{"formula": "Nb6W", "sg": "#12", "xc": "TASK", "density of states within about 0.2 eV of the Fermi level [states/eV per atom]": 1.133}
{"formula": "Pb2NbIrO6", "sg": "#225", "xc": "DFT (LDA)", "remark": "without LO-TO splitting", "highest zone-center phonon frequency [cm-1]": 829}
{"formula": "Na2CdBr4", "sg": "#65", "case": "-2.25% strain along [001], no Poisson relaxation", "xc": "DFT-r2SCAN", "remark": "doubtful", "hole mass (harmonic mean over directions) [m_e]": 1.666}
{"formula": "C34H24Se2", "sg": "#15", "xc": "HSE06+D3(BJ)", "formation energy [eV/atom]": 0.06}
{"formula": "Fe2PtPd4Ni5", "sg": "#6", "case": "+0.75% (001) biaxial strain", "xc": "DFT-PBEsol", "longest distance from Pd to its first shell of neighbours [Å]": 2.759, "strain normal to the (001) plane [%]": -0.698}
{"formula": "Cu2BiSbS2Cl4", "sg": "#38", "xc": "r2SCAN+D3(BJ)", "lattice constant a [Å]": 8.431, "lattice constant b [Å]": 3.921, "lattice constant c [Å]": 12.88, "density [g/cm³]": 5.179, "mean distance to the nearest neighbour [Å]": 2.457}
{"formula": "In4Al3As4P3", "sg": "#160", "case": "P = 1.5 GPa", "xc": "DFT-PBEsol", "hole mass (harmonic mean over directions) [m_e]": 0.158}
{"formula": "InGa6P3As4", "sg": "#160", "case": "+2% (0001) biaxial strain", "xc": "PET-OMAD-S+D3(BJ) (machine-learned potential)", "energy relative to the unstrained cell [meV/atom]": 8.056, "mean in-plane stress, positive in tension [GPa]": 2.936}
{"formula": "BaIn2O4", "sg": "#11", "case": "+1.6% (100) biaxial strain", "xc": "DFT-r2SCAN", "mean electron effective mass [m_e]": 0.33}
{"formula": "Ba3Al2Ge2", "sg": "Immm", "xc": "DFT-PBEsol", "bulk modulus [GPa]": 35}
{"formula": "Heusler Mn2VAl", "sg": "#225", "xc": "RPA@PBEsol", "remark": "doubtful: it includes the strain energy of another functional's geometry", "formation energy [eV/atom]": -0.30}
{"formula": "LaMnC2", "sg": "P41", "xc": "DFT-r2SCAN", "volume [Å³/atom]": 14.5}